Computed values

Q: What does r2SCAN+U give for tetragonal K$_2$NaNiF$_6$ in I4/mmm, tetragonal?
A: The Na quadrupolar coupling magnitude is 1.85 MHz, the highest ν$_{NQR}$(Na) is 0.923 MHz, the electric field gradient V$_{zz}$ at Ni is -14.7 ×10²¹ V/m², the Ni quadrupolar coupling magnitude is 57.7 MHz and the highest ν$_{NQR}$(Ni) is 28.8 MHz.

Task: estimate the r2SCAN+SOC result for MnInAlTe4 in I-4.
Answer: local orbital moment on Mn with [−0.98 1 0.74] as the spin quantisation axis 0.024 μB and local orbital moment on Mn with [1 −0.94 0.70] as the spin quantisation axis 0.024 μB

Task: estimate the r2SCAN result for tetragonal HfZr$_3$Fe$_4$ in P4/mmm, tetragonal.
Answer: maximum spin-wave velocity 69 km/s

Task: estimate the r2SCAN with HSE06 band edges result for a $\mathrm{N_{O}}$ center in rhombohedral Y$_6$WO$_{12}$ in R-3, rhombohedral (site 18f at 0.04 0.18 0.89, in the growth that favours it most).
Answer: defect formation energy at mid-gap 1.76 eV

Q: What does r2SCAN+SOC give for tetragonal CoNi$_2$PtN in P4/mmm, tetragonal?
A: The magnetocrystalline anisotropy coefficient is 2.80 MJ/m³, the MCA energy is 0.32 meV per magnetic atom, the anisotropy field B$_a$ is 10 T, the magnetic hardness parameter κ is 2.71 and the upper bound on (BH)_max is 95 kJ/m³.

Q: What does HSE06+SOC give for orthorhombic Cu$_2$HgGeSe$_2$S$_2$ in Fmm2, orthorhombic?
A: The Seebeck coefficient S (undoped, DOS scattering, 600 K) is -673 μV K⁻¹ and the Seebeck coefficient S (undoped, DOS scattering, 900 K) is -436 μV K⁻¹.

Task: estimate the r2SCAN with HSE06 band edges result for a $\mathrm{Mn_{W}}$ center in monoclinic YWN$_3$ in P2$_1$/m, monoclinic (in equilibrium with the phases into which the crystal would decompose) (remark: further charges may be stable).
Answer: E$_f$(q = +1, E$_F$ = E$_{VBM}$) 3.39 eV, E$_f$(q = 0, E$_F$ = E$_{VBM}$) 3.89 eV, E$_f$(q = -1, E$_F$ = E$_{VBM}$) 5.04 eV, E$_f$(q = -2, E$_F$ = E$_{VBM}$) 6.70 eV and E$_f$(q = -3, E$_F$ = E$_{VBM}$) 9.21 eV

When Li (Im-3m) is measured, the bulk modulus is 11.6 GPa (isothermal).
Task: estimate the rVV10 result for Li in Im-3m.
Answer: incompressibility 14 GPa